## initially clean diamond(100)-(2×1) with symmetric dimers after adsorption of 2.0 Cl atoms per nm², reaction Cl(g) → Cl(surface), 1.01 nm² surface cell
HSE06//r2SCAN+rVV10 results
remark: r2SCAN+rVV10 missed its lab check on metals; r2SCAN+rVV10's magnetism here may be an artefact
integral reaction energy at this coverage, averaged from zero coverage: -3.36 eV

## O vacancy holding one H in amorphous In-W oxide (In:W = 14:1), q = -1, H–In = 1.79 and 2.08 Å, nearest O at 2.34 Å from H
r2SCAN results
remark: a learned potential made the glass; this method's wavenumbers just missed their lab check
highest harmonic vibrational frequency of H: 1515 1/cm
net Bader charge of H: -0.42 e

## an In vacancy near the interface of Al2O3 on cation-terminated In0.5Ga0.5As(001), 6.4 Å into the In0.5Ga0.5As from interface 2, the lower cation-terminated (001) face of In0.5Ga0.5As against Al2O3, at a site bonded to 4 As
HISS results
remark: one site in one model; shallow levels aren't counted; the defect moves or rebonds away from this site
equilibrium trap charge state with the Fermi level at E_v of In0.5Ga0.5As: 3 e
stable charge state at the CBM of In0.5Ga0.5As: -2 e

## amorphous In-Ga-Zn-O (In:Ga:Zn = 1:2:1), O atom (bonded to 2 Ga and 1 Zn; 3.02 Å from the defect) at interstitial H (charge -1; as H on metal; nearest metals In at 1.7 Å, Ga at 1.8 Å, Ga at 2.5 Å, Zn at 3.1 Å and Ga at 3.4 Å)
HSE06 on r2SCAN geometries results
remark: such values missed their lab check; a learned potential made the glass; usually not the lowest form at this charge; includes a lasting rearrangement of the glass
¹⁷O quadrupolar coupling constant C_Q: 5.68 MHz

## α-cristobalite SiO2(101) slab terminated by 4.9 single Si–OH groups per nm² of surface, etch step (*O)2Si(OH)2 + H2O(g) → (*O)Si(OH)3 + *OH (H2O breaking the Si-O back bond, with a neighbouring group of the surface as the proton's relay; once the site has reacted with 1 H2O), 1.63 nm² surface cell
HSE06-D3(BJ)//r2SCAN+rVV10 results
remark: not checked against measurements
adsorption energy of the pre-reaction complex (negative if exothermic): -0.69 eV
ΔE (separated reactants → product): -0.07 eV
reaction energy at the most favourable site found (product relative to separated reactants): -0.29 eV

## α-aluminum oxide, silicon–germanium complex (Si_{Al}–Ge_{Al}), charge +1, spin 1/2, about C1 symmetry, nucleus: Al with 6 O at 1.84 to 2.00 Å, 3.43 Å from the atom with the most spin
r2SCAN on HSE06 geometries results
remark: this charge is never the stable one
aluminum-27 nuclear quadrupole coupling eQV_zz/h: -3.29 MHz
atomic spin population (Voronoi partitioning): 0.003 electrons

## non-crystalline Si4O5N2, reaction Si-O + HBr → Si-Br + H-O of one molecule with one Si-O bond, local geometry of one site picked for low-energy transition and final states: 1.64 Å bond from the attacked Si (3 O and 1 N ligands) to the leaving O (bound to 2 Si, 94° apart)
PBE0-D3(BJ) on r2SCAN+rVV10 geometries results
remark: barely checked against measurements; a learned potential made the glass; probably about 0.2 eV too low, to judge by coupled cluster on molecules
E_TS (vs. free gas + empty glass): -0.09 eV
reaction barrier measured from the molecule's most stable state beside the bond: 0.36 eV

## dissociation of adsorbed SiH2Cl2 into adsorbed SiHCl2 and H on the Si-terminated C54-TiSi2(111) surface precovered with 4.4 CH3CH(CH3)O/nm², surface cell area 1.36 nm²
optB88-vdW//rev-vdW-DF2 results
remark: the same calculation in rev-vdW-DF2 missed its lab check on clean surfaces' barriers; the surface itself rearranges; the layer rearranges into a lower form than its reference; an adsorbed state may be short-lived; the layer has a lower arrangement that the search missed; counts from the reactant's rearranged layer; the top may be too high, as its layer is in a higher form than the reactant's; the search may have missed a lower arrangement of the layer; getting through the layer probably has a higher barrier
forward activation barrier from the adsorbed reactant: 1.24 eV

## Co interface diffusion at the Ru(0001) ∥ TiN(111) CSL interface (N termination), near-coincidence 16:13 cell, rotated through 13.9°, TiN layer under 0.3% and 0.3% in-plane strain
RPBE results
remark: the same calculation in r2SCAN missed its lab check; an idealized interface
E(substitutional Co) − E(most stable Co state there): 0.00 eV
substitutional cobalt–ruthenium vacancy pair energy relative to the most stable cobalt state there: 0.67 eV
excess energy of interstitial or interstitialcy Co over the most favorable Co state there: 2.14 eV

## perovskite SrTiO3 with 1 Na for Sr and 1 Ta for Ti in 8 formula units, one quasi-random cell, stress-free, space group Cm, pseudocubic axes a ≤ b ≤ c, single domain at 0 K and fixed strain
LDA results
remark: the same calculation in r2SCAN+rVV10 missed its lab check; seems to include a switch that may be irreversible; the cell is polar, so this may be a frozen ferroelectric's response; its symmetry isn't settled; omits the quantum motion that keeps real SrTiO3 non-polar
ΔD/(ε_0 ΔE) along c between E = ±1 MV/cm: 204
field-induced polarization at 1 MV/cm along c (stiffer field polarity): 10.02 μC/cm²
volumetric energy density stored at a c-axis bias of 1 MV/cm of the stiffer polarity: 4.33 J/cm³
electric polarisation induced by a 1 MV/cm field in the more polarisable sense of the c axis: 26.00 μC/cm²
ESD at 1 MV/cm (along c, softer polarity): 8.13 J/cm³

## B on Si's site near the interface of SiO2 on Si0.75Ge0.25(001) strained to Si, a-SiO2 side, 1.1 Å from interface 1, site with 4 O nearest neighbors
HSE06 results
remark: one site in one model; shallow levels aren't counted
stable charge state for E_F from E_V to E_C in Si0.75Ge0.25: -1 e

## 1,3-cyclohexadiene dissociation (C6H8* → cyclo-CH2CHCHCHCHCH* + H*) on Ir(100), chd: 1,3-cyclohexadiene
optB88-vdW//rev-vdW-DF2 results
remark: not checked against measurements
reaction energy with each species adsorbed separately: -0.86 eV

## molybdenum [Im-3m], cleavage through a sheet of Y on Mo sites in the (100) plane, 2.52 Y atoms/nm² (1 per 4 primitive surface cells), charge-neutral supercell, cleaved between atomic layers 1.58 Å apart
PBEsol on rescaled r2SCAN geometries results
remark: not checked against measurements; may be of another magnetic state
W_sep(with Y) − W_sep(pure) per Y atom for rigid cleavage: -2.57 eV
rigid-block cohesive strength estimated at the separation of maximum traction in r2SCAN: 35.6 GPa
peak traction change Δσ_max/σ_max,0 relative to the pure crystal (estimated at the r²SCAN peak opening): -15.6 %

## (OH + H)/Si0.5Ge0.5(100) (Si–OH and Ge–H on each dimer, alternate sides of the row), C atom (in C5H2F6O2; bonded to 3 F and C; one of 2 alike) of reacted hexafluoroacetylacetone (enol) (inserted into a surface Ge-Si bond), 0.82 nm⁻² coverage
PBEsol ΔSCF on r2SCAN+rVV10 geometries results
remark: its lab check passed, but had no case like this; one random arrangement of the alloy; other products may be lower; less sure, as electrons probably drifted into a level that the hole pulls down
C 1s binding energy (referenced to the vacuum level of the adsorbate-free surface, calibrated to one measured line): 296.43 eV

## hydroxylated monoclinic HfO2(001), with 7.6 bridging OH per nm², surface Hf atom (bonded to 6 O, and to Cl of the adsorbate; 1.1 Å below the adsorbate-free surface's top heavy atom) beside reacted HCl (split into Cl (on Hf) and H (on O)), coverage 0.95 per nm²
PBEsol ΔSCF on r2SCAN+rVV10 geometries results
remark: its lab check passed, but had no case like this; other products may be lower; less sure for a transition metal in a compound
E_B(Hf 4f7/2) − E_B(substrate Hf 4f7/2): 0.41 eV

## am-InGaZnO4 with a surface OH concentration of 6.9 per nm², C atom (in C6H19N3OTa; bonded to 3 H and N; one of 6 alike) of the adsorbed product of the step O-Ta(NMe2)4* + H2O → O-Ta(NMe2)3(OH)* + HNMe2 (earlier: Ta(NMe2)5 binds at O-H and loses NMe2 as HNMe2), 0.86 nm⁻² coverage
r2SCAN on r2SCAN+rVV10 geometries results
remark: one small patch, and a learned potential made the glass; the surface is metastable, as it has a lower form; the product may have lower forms
ground-state partial charge on C from Bader analysis: 0.28 e
final-state partial charge on C from Bader analysis, including the charge of the core hole: -0.79 e
adsorbate's uptake of Bader electrons in response to core ionisation (overstates the charge transfer): 0.14
spread of initial-state C 1s binding-energy shifts over like sites (maximum minus minimum): 0.35 eV